| Formula | Space group | Case | Functional | Remark | Work function [eV] | observed |
|---|---|---|---|---|---|---|
| TaMoSe4 | - | Nb substituting for Ta in a sheet, 16.7% Nb | r2SCAN meta-GGA | - | 5.59 | - |
| Cu | Fm-3m | (001) surface, 10.7 Å film | DFT (PBE) | - | 4.66 | work function = 4.6 eV (single crystal, (001) face) |
| MgAl (001) surface | No. 227 | 6.4-Å-thick slab | DFT-LDA | - | 4.14 | - |
| tantalum digermanide | - | (0001)-cut slab, thickness of about 9 Å, with substitution of the outermost Ge by Al | DFT (PBEsol) | - | 4.24 | - |
| CoNiGeSi | P4mm | (110) surface, 4.4 Å film | DFT-LDA | - | 5.08 | - |
| cadmium oxide | - | (001)-cut slab, around 12 Å in thickness | DFT (PBEsol) | doubtful | 4.95 | - |
| marcasite-type copper diselenide (100) surface | - | 7.6-Å-thick slab | revPBE | - | 4.73 | - |
| rutile VO2 | P42/mnm | (100) surface, 9.2 Å film | DFT-LDA | - | 6.03 | VO2 (P21/c): work function = 4.81 eV |